Relaxed structures from a DFT study of In on Si's site near the interface of amorphous SiO2 on amorphous InGaZnO4

They can include metastable forms and reference structures, such as a clean host or a free molecule. Learned potentials proposed many of the starting structures, and made any amorphous part.

A periodic cell (Ga20In21O150Si34Zn20, charge +2, net moment 1 μB), relaxed in r2SCAN:
245
Lattice="11 0 0 0 11 0 0 0 26.3236" pbc="T T T"
O 6.878 4.506 0.05
Si 9.293 10.069 0.125
O 7.596 9.937 0.176
O 4.627 10.234 0.29
O 6.67 1.864 0.386
O 1.563 7.425 0.535
O 9.711 0.526 0.556
O 4.616 3.753 0.593
Zn 0.471 5.749 0.56
Ga 6.255 0.127 0.706
Zn 8.787 2.131 0.652
O 2.138 2.47 0.734
O 1.938 10.35 0.802
In 5.421 5.779 0.939
O 9.573 5.962 1.055
O 6.679 7.438 1.186
O 9.991 9.002 1.168
Ga 0.908 8.751 1.839
In 8.669 7.53 1.944
Zn 3.011 3.859 1.95
In 1.802 0.994 2.165
O 9.034 3.22 2.23
O 1.087 4.726 2.202
Zn 4.548 9.446 2.472
O 6.083 10.838 2.496
O 4.337 5.44 2.703
O 2.719 8.481 2.8
Ga 10.681 3.648 2.869
O 10.976 7.505 3.094
O 6.036 2.893 3.188
O 0.704 10.246 3.168
O 3.468 10.963 3.207
O 0.431 2.043 3.349
O 3.152 2.564 3.437
Zn 7.879 2.51 3.554
Zn 3.663 7.025 3.687
O 8.2 8.567 3.712
Ga 5.6 4.565 3.795
In 4.99 1.238 3.885
O 7.061 5.704 3.946
Zn 0.852 5.937 3.851
Zn 7.375 10.286 3.878
Ga 2.265 9.867 4.115
O 5.151 8.287 4.184
O 8.518 0.814 4.354
O 10.38 4.595 4.506
In 10.668 0.618 4.663
In 10.02 8.233 4.803
O 2.445 6.191 4.934
Zn 6.853 7.461 4.863
Ga 2.606 2.243 5.17
O 5.964 10.73 5.191
O 1.819 0.575 5.358
In 8.443 5.042 5.417
O 4.821 4.649 5.457
O 7.386 3.219 5.571
O 2.74 9.019 5.666
O 10.702 9.867 5.813
O 4.35 1.936 5.854
Zn 4.872 9.233 5.905
O 8.636 7.065 5.957
O 0.223 7.053 6.141
O 10.241 1.918 6.327
O 1.924 3.597 6.269
Zn 10.939 3.745 6.291
Ga 3.2 5.02 6.27
In 8.115 1.388 6.436
Ga 1.939 7.554 6.506
Ga 5.68 3.529 6.705
O 6.181 7.944 6.855
In 2.004 10.527 7.218
O 9.511 4.827 7.316
O 8.2 10.504 7.312
O 3.049 6.411 7.45
O 6.233 1.825 7.541
Ga 10.026 6.716 7.541
O 4.296 10.138 7.519
Ga 4.584 0.96 7.561
O 6.658 4.946 7.613
Zn 10.064 9.884 7.651
Ga 7.502 8.863 7.765
O 4.078 3.929 7.887
O 2.819 1.294 8.079
O 1.637 8.673 8.155
Zn 5.644 6.613 8.313
Zn 10.498 1.738 8.367
Ga 2.475 3.04 8.447
O 9.205 8.214 8.38
O 0.358 0.031 8.49
O 8.588 2.244 8.471
Ga 8.021 4.064 8.553
O 0.642 3.32 8.778
O 0.355 6.259 8.839
Ga 6.865 1.449 9.36
In 2.309 7.031 9.404
O 4.38 7.647 9.47
O 6.872 9.148 9.489
O 5.116 0.698 9.575
Ga 10.81 4.736 9.658
In 4.794 9.616 9.723
O 6.655 3.302 9.838
Zn 4.869 4.165 9.811
O 8.964 4.874 9.946
Zn 1.049 9.785 10.018
O 3.199 3.055 10.224
O 6.249 6.079 10.37
O 3.45 5.603 10.584
In 8.561 9.407 10.667
O 7.811 0.715 10.812
O 2.947 10.23 10.782
O 10.394 10.368 10.909
In 3.445 1.217 11.101
Ga 7.911 5.888 11.136
O 1.423 8.096 11.093
Ga 4.776 6.726 11.339
O 0.508 5 11.362
O 9.797 2.546 11.549
Zn 2.353 4.262 11.489
O 8.95 7.338 11.57
In 7.647 2.755 11.687
Ga 10.702 0.928 11.886
O 1.408 1.616 11.941
O 5.526 2.178 11.997
O 4.764 8.514 12.018
In 0.242 6.946 12.385
O 7.584 4.689 12.509
O 7.554 9.465 12.542
Zn 10.528 3.944 12.674
In 2.697 9.021 12.738
Zn 7.879 0.205 13.129
O 4.687 5.769 13.081
O 3.647 1.037 13.272
O 2.259 6.891 13.345
O 2.551 4.204 13.402
O 9.872 0.153 13.464
Si 5.194 1.559 13.464
Zn 8.502 7.968 13.477
Ga 5.709 9.215 13.497
O 5.987 0.099 13.634
O 10.357 8.461 13.577
O 7.839 1.99 13.666
O 10.168 5.617 13.656
O 1.29 10.203 13.768
Si 3.216 5.651 13.858
In 1.984 2.137 13.986
O 10.979 2.784 14.06
In 6.293 4.404 14.142
Si 10.763 9.912 14.178
O 6.757 8.005 14.428
O 4.067 9.246 14.5
O 5.306 2.688 14.586
In 9.246 2.366 15.114
Si 9.583 5.516 15.19
O 8.557 4.273 15.267
O 3.422 5.672 15.452
O 8.659 6.851 15.477
O 6.217 5.676 15.649
Si 7.02 7.027 15.726
O 10.239 9.895 15.713
O 2.113 2.177 15.991
Si 4.037 9.761 16.07
O 10.845 5.421 16.178
O 5.403 10.604 16.27
O 2.736 10.649 16.386
O 9.914 1.349 16.63
O 7.908 10.674 16.777
Si 9.53 10.814 16.865
O 4.466 3.79 17.004
Si 3.601 5.148 16.98
Si 2.451 1.083 17.122
O 6.601 7.719 17.109
O 4.099 8.545 17.121
Si 6.47 0.169 17.345
O 6.317 1.793 17.366
O 2.092 4.931 17.558
Si 0.525 5.338 17.645
Si 4.983 2.571 17.915
O 4.441 6.17 17.926
Si 5.168 7.605 17.9
O 3.784 1.485 17.96
O 1.277 0.951 18.198
O 0.428 6.823 18.306
O 10.102 10.438 18.327
O 10.662 4.27 18.505
O 6.196 10.619 18.843
Si 0.014 0.547 19.102
O 10.086 1.834 19.442
O 5.35 3.108 19.397
O 5.589 8.112 19.382
O 2.469 7.953 19.66
Si 10.39 3.366 19.824
Si 0.999 7.256 19.751
Si 5.661 9.627 19.997
O 3.141 4.112 20.416
O 4.121 9.883 20.444
O 0.027 8.305 20.514
O 0.568 10.904 20.462
O 1.146 5.908 20.624
O 0.718 3.343 20.742
Si 4.707 3.842 20.668
O 9.152 3.975 20.702
O 5.378 5.297 20.923
Si 3.207 8.644 20.942
Si 1.75 4.505 21.12
O 6.538 9.77 21.34
Si 0.564 9.587 21.371
O 4.014 7.503 21.765
O 2.057 9.247 21.899
O 4.907 2.95 22.003
Si 5.038 6.321 22.125
Si 8.803 3.884 22.276
O 7.494 2.981 22.534
O 6.454 6.964 22.528
O 1.937 4.647 22.713
O 10.681 9.878 22.666
O 8.882 8.004 22.895
Si 6.605 10.339 22.868
O 5.966 0.818 22.981
Si 6.049 2.417 23.009
O 10.12 3.338 23.04
O 8.531 5.351 22.98
Si 7.869 6.813 23.244
O 8.186 10.542 23.184
O 4.405 5.459 23.377
Si 9.354 9.469 23.431
Si 2.943 4.968 23.914
O 5.912 9.377 23.955
O 5.733 2.936 24.52
Si 10.544 3.361 24.601
O 0.709 2.269 24.847
O 2.966 3.597 24.797
O 2.39 6.244 24.773
O 7.621 6.844 24.867
O 9.696 9.458 25.008
O 2.826 9.013 25.105
O 2.965 0.836 25.183
O 10.889 4.857 25.192
Si 2.222 2.294 25.437
O 9.114 3.108 25.372
In 6.235 8.357 25.648
In 8.716 5.202 25.691
Si 2.766 7.498 25.724
Si 3.076 10.39 25.948
Si 5.913 3.2 26.096
O 4.325 7.245 26.218

A periodic cell (Ga20In21O150Si34Zn20, charge +3), relaxed in r2SCAN:
245
Lattice="11 0 0 0 11 0 0 0 26.3236" pbc="T T T"
O 6.901 4.5 0.013
Si 9.3 10.062 0.123
O 7.612 9.937 0.193
O 4.681 10.22 0.238
O 6.715 1.854 0.404
O 1.573 7.42 0.53
O 9.732 0.524 0.553
Zn 8.813 2.131 0.638
O 4.656 3.727 0.593
Zn 0.476 5.748 0.568
Ga 6.265 0.123 0.732
O 2.166 2.464 0.753
O 2.002 10.35 0.828
In 5.428 5.763 0.923
O 9.569 5.955 1.029
O 6.671 7.432 1.169
O 10.005 9.007 1.171
In 8.656 7.53 1.909
Ga 0.941 8.739 1.85
Zn 3.03 3.85 1.962
In 1.861 0.981 2.198
O 9.055 3.197 2.226
O 1.083 4.712 2.204
O 6.073 10.809 2.519
Zn 4.594 9.402 2.581
O 4.323 5.411 2.685
O 2.726 8.458 2.825
Ga 10.704 3.619 2.884
O 10.982 7.487 3.08
O 6.028 2.863 3.191
O 0.726 10.241 3.174
O 3.498 10.937 3.304
O 0.466 2.028 3.376
O 3.166 2.544 3.46
Zn 7.868 2.484 3.527
Zn 3.695 7 3.716
O 8.184 8.546 3.686
Ga 5.571 4.533 3.791
Zn 0.844 5.918 3.846
O 7.034 5.659 3.946
Zn 7.399 10.278 3.865
In 5.024 1.217 3.977
Ga 2.263 9.825 4.138
O 5.156 8.258 4.224
O 8.558 0.812 4.28
O 10.373 4.55 4.519
In 10.662 0.602 4.678
In 9.994 8.19 4.778
O 2.428 6.174 4.936
Zn 6.842 7.434 4.866
Ga 2.575 2.227 5.176
O 6.158 10.889 5.282
O 1.77 0.579 5.426
In 8.413 4.972 5.4
O 4.784 4.606 5.453
O 7.325 3.16 5.597
O 2.704 9.024 5.71
O 10.611 9.838 5.791
O 4.286 1.905 5.927
O 8.606 7.004 5.901
Zn 4.987 9.322 5.934
O 0.193 7.028 6.132
O 10.12 1.873 6.342
O 1.89 3.569 6.308
Zn 10.887 3.683 6.315
Ga 3.176 5.004 6.277
In 7.92 1.238 6.37
Ga 1.915 7.53 6.473
Ga 5.647 3.514 6.727
O 6.208 7.948 6.891
O 9.461 4.79 7.308
In 2.033 10.508 7.254
O 3.024 6.41 7.441
Ga 10.005 6.659 7.532
O 8.192 10.51 7.478
Ga 4.542 0.981 7.65
O 6.173 1.835 7.633
O 6.613 4.926 7.64
Zn 10.058 9.829 7.638
O 4.29 10.159 7.568
Ga 7.506 8.841 7.841
O 4.036 3.93 7.897
O 1.565 8.66 8.175
O 2.787 1.272 8.253
Zn 10.393 1.685 8.337
Zn 5.623 6.603 8.309
Ga 2.411 3.065 8.42
O 9.203 8.154 8.356
O 0.33 0.016 8.483
O 8.529 2.219 8.511
Ga 7.985 4.042 8.566
O 0.57 3.268 8.764
O 0.342 6.186 8.813
Ga 6.854 1.452 9.438
In 2.268 6.999 9.38
O 4.349 7.643 9.452
O 6.849 9.102 9.563
O 5.09 0.701 9.718
Ga 10.766 4.686 9.669
Zn 4.85 4.141 9.831
In 4.774 9.611 9.764
O 6.639 3.301 9.896
O 8.924 4.896 9.943
Zn 0.941 9.688 9.964
O 3.146 3.091 10.222
O 6.215 6.075 10.382
O 3.415 5.616 10.574
O 2.832 10.147 10.717
In 8.492 9.427 10.761
O 7.761 0.73 10.934
In 3.147 1.161 10.892
O 10.339 10.364 10.862
O 1.356 8.062 11.072
Ga 7.881 5.91 11.15
Ga 4.736 6.758 11.297
O 0.49 4.998 11.353
O 9.796 2.596 11.494
Zn 2.341 4.289 11.502
O 8.922 7.361 11.593
In 7.721 2.84 11.739
Ga 10.599 0.941 11.838
O 1.296 1.614 11.885
O 4.724 8.546 11.982
O 5.612 2.632 12.25
In 0.167 6.936 12.363
O 7.586 4.772 12.571
Zn 10.592 3.909 12.696
In 2.652 9.022 12.718
O 7.559 9.479 12.681
O 3.595 1.125 13.009
O 4.569 5.803 13.049
Zn 7.836 0.275 13.169
O 9.844 0.155 13.431
Si 5.1 1.601 13.424
O 2.477 4.23 13.419
O 2.178 6.934 13.375
O 5.892 0.158 13.465
Zn 8.48 7.95 13.537
O 10.347 8.485 13.549
Ga 5.692 9.24 13.464
O 7.844 2.053 13.749
O 10.199 5.58 13.664
O 1.279 10.251 13.739
In 5.966 4.321 13.881
Si 3.117 5.686 13.873
In 1.949 2.089 13.951
O 10.987 2.747 14.088
Si 10.751 9.935 14.149
O 6.617 7.863 14.332
O 4.059 9.288 14.468
O 5.098 2.59 14.69
In 9.263 2.42 15.183
Si 9.662 5.563 15.215
O 8.633 6.867 15.348
O 8.74 4.311 15.542
O 6.287 5.466 15.493
O 3.427 5.681 15.453
Si 6.977 6.879 15.604
O 10.268 9.889 15.696
O 2.197 2.123 15.954
Si 4.079 9.757 16.053
O 10.948 5.67 16.171
O 5.454 10.599 16.225
O 2.776 10.618 16.419
O 10.024 1.33 16.611
O 7.955 10.722 16.719
Si 9.578 10.813 16.85
O 4.464 3.796 17.022
Si 3.59 5.145 16.986
O 6.602 7.544 17.012
Si 2.5 1.064 17.126
O 4.165 8.524 17.077
Si 6.513 0.188 17.303
O 6.343 1.808 17.343
O 2.088 4.937 17.569
Si 0.547 5.437 17.653
Si 5.016 2.58 17.915
O 4.434 6.161 17.93
Si 5.209 7.567 17.866
O 3.826 1.48 17.965
O 1.315 0.955 18.2
O 10.121 10.456 18.329
O 0.494 6.895 18.358
O 10.636 4.367 18.47
O 6.281 10.617 18.797
Si 0.02 0.59 19.089
O 5.681 8.112 19.317
O 10.104 1.902 19.366
O 5.388 3.116 19.395
O 2.544 7.999 19.682
Si 10.39 3.437 19.779
Si 1.076 7.306 19.798
Si 5.756 9.62 19.95
O 3.159 4.088 20.4
O 4.227 9.905 20.406
O 0.537 10.986 20.484
O 0.111 8.361 20.556
O 0.72 3.399 20.691
Si 4.73 3.853 20.66
O 9.163 4.012 20.698
O 1.227 5.955 20.665
O 5.363 5.326 20.903
Si 3.285 8.709 20.947
Si 1.783 4.516 21.112
O 6.636 9.748 21.294
Si 0.627 9.662 21.39
O 4.071 7.565 21.788
O 2.148 9.382 21.874
O 4.942 2.974 22.002
Si 5.063 6.343 22.121
Si 8.835 3.903 22.276
O 7.526 3.004 22.541
O 6.501 6.949 22.503
O 1.97 4.603 22.711
O 10.761 9.896 22.709
Si 6.674 10.34 22.818
O 6.018 0.813 22.901
O 8.929 8.016 22.88
Si 6.084 2.411 22.99
O 10.153 3.341 23.03
O 8.578 5.362 23.019
O 8.252 10.563 23.148
Si 7.905 6.836 23.241
O 4.421 5.481 23.37
Si 9.404 9.479 23.422
Si 2.965 4.97 23.91
O 5.991 9.375 23.908
O 5.761 2.877 24.519
Si 10.585 3.359 24.588
O 2.387 6.25 24.75
O 2.998 3.614 24.821
O 0.751 2.278 24.851
O 7.643 6.882 24.861
O 9.704 9.461 25.008
O 2.837 9.016 25.106
O 2.997 0.842 25.194
O 10.905 4.863 25.182
O 9.161 3.103 25.374
Si 2.261 2.301 25.453
In 8.726 5.212 25.641
In 6.216 8.378 25.638
Si 2.772 7.495 25.711
Si 3.114 10.39 25.948
Si 5.947 3.179 26.088
O 4.332 7.228 26.194

A periodic cell (Ga20In21O150Si34Zn20, net moment 1 μB), relaxed in r2SCAN:
245
Lattice="11 0 0 0 11 0 0 0 26.3236" pbc="T T T"
O 6.896 4.519 0.017
Si 9.316 10.065 0.124
O 4.728 10.26 0.132
O 7.623 9.949 0.197
O 6.719 1.867 0.391
O 9.761 0.537 0.46
O 1.573 7.444 0.522
Zn 8.834 2.133 0.625
O 4.652 3.738 0.576
Zn 0.475 5.762 0.591
Ga 6.276 0.137 0.737
O 2.173 2.482 0.746
O 2.061 10.393 0.819
In 5.426 5.776 0.941
O 9.574 5.995 1.024
O 6.684 7.435 1.157
O 10.014 9.025 1.186
In 8.668 7.549 1.929
Ga 0.941 8.728 1.889
Zn 3.014 3.868 1.984
In 1.887 0.993 2.208
O 9.05 3.223 2.197
O 1.079 4.722 2.208
O 6.072 10.794 2.507
O 4.317 5.402 2.683
Zn 4.623 9.386 2.678
O 2.715 8.458 2.829
Ga 10.692 3.617 2.876
O 10.97 7.479 3.088
O 6.017 2.849 3.167
O 0.738 10.248 3.155
O 0.458 2.023 3.346
O 3.513 10.934 3.315
O 3.154 2.538 3.453
Zn 7.873 2.489 3.502
Zn 3.678 6.996 3.739
O 8.178 8.547 3.691
Ga 5.574 4.516 3.791
O 7.032 5.645 3.922
Zn 0.816 5.911 3.902
Zn 7.41 10.287 3.88
In 5.04 1.21 4.003
O 5.145 8.229 4.234
Ga 2.259 9.84 4.154
O 8.571 0.82 4.252
O 10.364 4.541 4.509
In 10.658 0.612 4.674
In 9.982 8.186 4.796
O 2.432 6.147 4.935
Zn 6.835 7.419 4.875
Ga 2.573 2.223 5.181
O 6.159 10.89 5.284
O 1.773 0.57 5.406
O 4.78 4.594 5.447
In 8.402 4.962 5.399
O 7.312 3.155 5.571
O 2.694 9.015 5.704
O 10.625 9.836 5.778
O 4.279 1.907 5.92
O 8.612 6.984 5.889
Zn 5.01 9.322 5.956
O 0.209 7.002 6.108
O 10.127 1.87 6.324
O 1.882 3.572 6.288
Zn 10.882 3.668 6.327
Ga 3.176 4.998 6.288
In 7.938 1.244 6.362
Ga 1.912 7.54 6.509
Ga 5.646 3.514 6.732
O 6.209 7.944 6.91
O 9.464 4.779 7.292
In 2.019 10.501 7.26
O 3.035 6.406 7.447
O 8.207 10.493 7.438
Ga 10.013 6.641 7.513
O 6.162 1.832 7.611
O 6.622 4.933 7.61
Zn 10.073 9.819 7.642
O 4.256 10.16 7.579
Ga 4.527 0.978 7.66
Ga 7.517 8.834 7.841
O 4.029 3.926 7.892
O 2.766 1.286 8.208
O 1.562 8.633 8.151
Zn 10.387 1.675 8.35
Zn 5.631 6.619 8.332
O 9.213 8.136 8.322
Ga 2.404 3.062 8.434
O 0.333 0.005 8.478
O 8.512 2.222 8.473
Ga 7.983 4.045 8.561
O 0.564 3.273 8.755
O 0.358 6.171 8.789
Ga 6.846 1.47 9.418
In 2.27 7.006 9.398
O 4.34 7.662 9.469
O 6.852 9.122 9.553
O 5.068 0.727 9.692
Ga 10.772 4.69 9.678
In 4.771 9.63 9.757
O 6.631 3.328 9.867
Zn 4.837 4.136 9.856
O 8.928 4.93 9.914
Zn 0.946 9.739 10.013
O 3.134 3.089 10.223
O 6.237 6.119 10.368
O 3.446 5.607 10.579
O 2.85 10.17 10.738
In 8.464 9.529 10.778
O 7.732 0.726 10.889
O 10.332 10.406 10.908
In 3.173 1.18 10.956
Ga 7.898 5.933 11.145
O 1.37 8.068 11.078
O 0.509 5.027 11.343
Ga 4.752 6.77 11.302
O 9.767 2.618 11.443
Zn 2.339 4.295 11.515
O 8.93 7.388 11.583
In 7.697 2.821 11.725
Ga 10.599 0.998 11.853
O 1.307 1.641 11.896
O 4.737 8.557 11.996
O 5.601 2.59 12.201
In 0.162 6.964 12.361
O 7.584 4.774 12.544
Zn 10.546 3.94 12.67
In 2.664 9.023 12.724
O 7.549 9.507 12.68
O 3.598 1.146 13.057
O 4.607 5.819 13.061
Zn 7.842 0.295 13.221
Si 5.117 1.633 13.438
O 2.519 4.244 13.427
O 2.201 6.94 13.379
O 5.891 0.178 13.512
O 9.873 0.21 13.478
Zn 8.486 7.968 13.52
Ga 5.708 9.268 13.472
O 10.351 8.518 13.558
O 7.85 2.101 13.744
O 10.18 5.629 13.658
O 1.306 10.246 13.757
In 6.03 4.312 13.924
Si 3.152 5.7 13.871
In 1.968 2.129 13.989
O 0.024 2.792 14.06
Si 10.772 9.962 14.155
O 6.634 7.918 14.374
O 4.061 9.288 14.48
O 5.123 2.616 14.701
In 9.318 2.427 15.136
Si 9.655 5.576 15.207
O 8.638 6.881 15.38
O 8.765 4.31 15.534
O 6.273 5.508 15.511
O 3.424 5.701 15.464
Si 6.982 6.906 15.616
O 10.297 9.921 15.711
O 2.146 2.128 15.992
Si 4.073 9.763 16.054
O 10.956 5.683 16.16
O 5.45 10.6 16.242
O 2.774 10.619 16.439
O 9.977 1.37 16.644
O 7.957 10.705 16.723
Si 9.581 10.843 16.848
O 4.446 3.798 17.04
Si 3.6 5.159 16.986
O 6.621 7.562 17.042
Si 2.491 1.076 17.133
O 4.167 8.53 17.085
Si 6.519 0.191 17.297
O 6.347 1.809 17.347
O 2.097 4.972 17.587
Si 0.55 5.45 17.636
Si 5.006 2.569 17.903
O 4.444 6.169 17.942
Si 5.217 7.576 17.863
O 3.831 1.465 17.982
O 1.336 0.937 18.246
O 10.114 10.469 18.334
O 0.48 6.909 18.353
O 10.647 4.38 18.469
O 6.293 10.626 18.8
Si 0.023 0.592 19.096
O 5.672 8.12 19.329
O 10.113 1.907 19.393
O 5.4 3.106 19.388
O 2.539 8.04 19.656
Si 10.398 3.443 19.769
Si 1.084 7.32 19.779
Si 5.767 9.631 19.948
O 3.17 4.062 20.412
O 4.241 9.922 20.422
O 0.494 10.978 20.51
O 1.276 5.971 20.639
O 0.115 8.349 20.568
O 0.722 3.422 20.691
Si 4.745 3.837 20.651
O 9.171 4.026 20.687
O 5.364 5.318 20.892
Si 3.289 8.723 20.93
Si 1.798 4.526 21.104
O 6.656 9.767 21.285
Si 0.625 9.655 21.4
O 4.059 7.557 21.759
O 2.155 9.386 21.866
O 4.97 2.965 21.997
Si 5.059 6.344 22.1
Si 8.848 3.914 22.266
O 7.551 2.994 22.529
O 6.495 6.952 22.473
O 1.97 4.636 22.702
O 10.788 9.85 22.745
Si 6.705 10.338 22.816
O 6.047 0.812 22.922
O 8.916 8.012 22.862
Si 6.109 2.412 22.995
O 10.172 3.375 23.022
O 8.564 5.371 22.985
O 8.285 10.565 23.136
Si 7.889 6.836 23.232
O 4.422 5.489 23.354
Si 9.411 9.458 23.434
Si 2.961 5 23.907
O 6.033 9.348 23.884
O 5.781 2.901 24.511
Si 10.58 3.398 24.592
O 2.4 6.294 24.727
O 0.747 2.311 24.845
O 2.991 3.644 24.81
O 7.623 6.875 24.845
O 9.684 9.399 25.018
O 2.845 9.043 25.094
O 2.996 0.877 25.157
O 10.917 4.892 25.186
O 9.145 3.135 25.346
Si 2.257 2.328 25.45
In 8.728 5.229 25.668
Si 2.775 7.528 25.713
In 6.219 8.407 25.654
Si 3.142 10.428 25.925
Si 5.951 3.195 26.09
O 4.331 7.247 26.198

A periodic cell (Ga20In21O150Si34Zn20, charge +1), relaxed in r2SCAN:
245
Lattice="11 0 0 0 11 0 0 0 26.3236" pbc="T T T"
O 6.894 4.509 0.027
Si 9.315 10.065 0.127
O 7.621 9.941 0.201
O 4.702 10.243 0.187
O 6.711 1.86 0.397
O 9.755 0.53 0.5
O 1.574 7.431 0.527
Zn 8.826 2.129 0.622
O 4.648 3.731 0.587
Zn 0.475 5.754 0.581
Ga 6.272 0.128 0.737
O 2.16 2.473 0.753
O 2.03 10.372 0.828
In 5.425 5.77 0.937
O 9.574 5.98 1.034
O 6.679 7.432 1.165
O 10.015 9.014 1.181
In 8.666 7.543 1.922
Ga 0.937 8.735 1.87
Zn 3.021 3.859 1.973
In 1.872 0.987 2.208
O 9.061 3.211 2.203
O 1.084 4.718 2.209
O 6.073 10.804 2.516
Zn 4.61 9.394 2.639
O 4.321 5.407 2.689
O 2.715 8.457 2.826
Ga 10.698 3.617 2.879
O 10.976 7.485 3.091
O 6.027 2.856 3.182
O 0.73 10.249 3.168
O 3.504 10.935 3.318
O 0.478 2.037 3.382
O 3.169 2.542 3.457
Zn 7.877 2.484 3.497
Zn 3.685 7 3.73
O 8.179 8.542 3.694
Ga 5.574 4.523 3.794
O 7.033 5.651 3.939
Zn 0.832 5.915 3.872
Zn 7.411 10.283 3.869
In 5.034 1.215 3.994
Ga 2.259 9.827 4.145
O 5.143 8.251 4.229
O 8.571 0.819 4.261
O 10.367 4.548 4.516
In 10.659 0.607 4.677
In 9.985 8.182 4.794
O 2.43 6.16 4.938
Zn 6.832 7.426 4.869
Ga 2.567 2.224 5.173
O 6.172 10.903 5.289
O 1.766 0.576 5.423
In 8.406 4.966 5.402
O 4.78 4.599 5.452
O 7.314 3.159 5.594
O 2.682 9.021 5.711
O 10.599 9.839 5.788
O 4.275 1.904 5.926
O 8.616 6.988 5.913
Zn 5.012 9.328 5.944
O 0.203 7.016 6.127
O 10.115 1.872 6.335
O 1.883 3.569 6.298
Zn 10.882 3.674 6.317
Ga 3.173 4.999 6.282
In 7.914 1.231 6.353
Ga 1.912 7.534 6.495
Ga 5.647 3.514 6.731
O 6.206 7.947 6.905
O 9.461 4.777 7.308
In 2.026 10.504 7.257
O 3.025 6.404 7.448
Ga 9.997 6.654 7.516
O 8.188 10.51 7.478
O 6.163 1.834 7.625
O 6.613 4.93 7.632
Zn 10.056 9.832 7.643
O 4.267 10.159 7.573
Ga 4.532 0.978 7.653
Ga 7.507 8.836 7.842
O 4.029 3.927 7.896
O 2.777 1.276 8.243
O 1.565 8.649 8.175
Zn 10.383 1.681 8.338
Zn 5.623 6.611 8.317
Ga 2.406 3.062 8.426
O 9.205 8.151 8.351
O 0.33 0.015 8.477
O 8.517 2.216 8.497
Ga 7.982 4.039 8.562
O 0.566 3.27 8.759
O 0.339 6.186 8.803
Ga 6.852 1.455 9.427
In 2.265 6.996 9.391
O 4.341 7.647 9.463
O 6.845 9.1 9.561
O 5.085 0.706 9.71
Ga 10.764 4.689 9.666
Zn 4.843 4.137 9.841
In 4.768 9.615 9.752
O 6.634 3.309 9.883
O 8.922 4.904 9.934
Zn 0.945 9.701 9.978
O 3.141 3.087 10.223
O 6.222 6.09 10.379
O 3.425 5.607 10.579
O 2.84 10.15 10.725
In 8.485 9.447 10.759
O 7.752 0.724 10.918
In 3.158 1.163 10.913
O 10.334 10.371 10.873
Ga 7.885 5.915 11.148
O 1.36 8.058 11.079
O 0.497 5.004 11.343
Ga 4.739 6.76 11.299
O 9.782 2.595 11.458
Zn 2.34 4.285 11.509
O 8.926 7.364 11.589
In 7.71 2.834 11.73
Ga 10.597 0.956 11.835
O 1.299 1.611 11.879
O 4.725 8.543 11.992
O 5.608 2.607 12.226
In 0.165 6.939 12.364
O 7.584 4.771 12.562
Zn 10.57 3.912 12.675
In 2.655 9.016 12.718
O 7.551 9.482 12.667
O 3.594 1.135 13.025
O 4.586 5.803 13.056
Zn 7.837 0.281 13.163
O 9.857 0.173 13.445
Si 5.109 1.608 13.427
O 2.497 4.228 13.423
O 2.187 6.929 13.379
O 5.887 0.159 13.481
Zn 8.481 7.958 13.531
O 10.347 8.494 13.55
Ga 5.697 9.25 13.465
O 7.847 2.068 13.737
O 10.191 5.592 13.658
O 1.29 10.241 13.75
In 5.995 4.308 13.902
Si 3.132 5.685 13.873
In 1.953 2.096 13.962
O 0.007 2.761 14.067
Si 10.757 9.943 14.15
O 6.628 7.894 14.355
O 4.057 9.281 14.474
O 5.12 2.589 14.697
In 9.294 2.408 15.149
Si 9.655 5.553 15.206
O 8.632 6.861 15.357
O 8.75 4.295 15.531
O 6.269 5.486 15.497
O 3.419 5.684 15.46
Si 6.977 6.886 15.608
O 10.271 9.898 15.698
O 2.174 2.117 15.966
Si 4.074 9.753 16.053
O 10.945 5.662 16.165
O 5.448 10.595 16.232
O 2.771 10.609 16.43
O 9.988 1.344 16.631
O 7.95 10.698 16.733
Si 9.574 10.822 16.849
O 4.448 3.789 17.029
Si 3.593 5.146 16.987
O 6.613 7.545 17.028
Si 2.493 1.063 17.127
O 4.167 8.519 17.079
Si 6.511 0.183 17.302
O 6.342 1.802 17.346
O 2.09 4.952 17.581
Si 0.542 5.429 17.645
Si 5.006 2.567 17.907
O 4.44 6.158 17.935
Si 5.214 7.565 17.864
O 3.826 1.462 17.972
O 1.321 0.945 18.218
O 10.122 10.449 18.327
O 0.47 6.888 18.357
O 10.642 4.353 18.467
O 6.271 10.619 18.802
Si 0.024 0.578 19.091
O 5.675 8.111 19.322
O 10.107 1.886 19.39
O 5.389 3.104 19.39
O 2.526 8.008 19.665
Si 10.394 3.422 19.774
Si 1.066 7.301 19.788
Si 5.75 9.62 19.952
O 3.165 4.074 20.411
O 4.219 9.9 20.412
O 0.526 10.961 20.489
O 0.099 8.34 20.565
O 0.724 3.397 20.69
Si 4.738 3.837 20.657
O 9.167 4.007 20.688
O 1.242 5.951 20.65
O 5.371 5.311 20.9
Si 3.275 8.7 20.936
Si 1.787 4.513 21.11
O 6.63 9.76 21.294
Si 0.618 9.644 21.395
O 4.058 7.544 21.764
O 2.141 9.358 21.875
O 4.957 2.959 21.999
Si 5.059 6.334 22.111
Si 8.84 3.904 22.268
O 7.539 2.99 22.532
O 6.491 6.95 22.491
O 1.965 4.616 22.708
O 10.766 9.868 22.725
Si 6.682 10.335 22.825
O 6.028 0.81 22.93
O 8.915 8.01 22.874
Si 6.097 2.409 22.998
O 10.165 3.363 23.023
O 8.564 5.365 22.982
O 8.262 10.559 23.143
Si 7.893 6.829 23.236
O 4.418 5.475 23.36
Si 9.402 9.464 23.432
Si 2.957 4.983 23.91
O 6.006 9.354 23.9
O 5.772 2.9 24.516
Si 10.574 3.384 24.591
O 2.395 6.277 24.734
O 0.739 2.296 24.85
O 2.986 3.629 24.819
O 7.63 6.865 24.853
O 9.691 9.421 25.015
O 2.84 9.032 25.103
O 2.989 0.861 25.178
O 10.912 4.878 25.188
O 9.138 3.123 25.346
Si 2.248 2.314 25.455
In 8.727 5.216 25.671
Si 2.774 7.513 25.713
In 6.223 8.389 25.65
Si 3.126 10.411 25.941
Si 5.945 3.188 26.094
O 4.332 7.237 26.197
